Task: estimate the r2SCAN result for YTa2Ga4 (space group I4/mmm).
Answer: mean interband ε2 from 800 to 2500 nm 28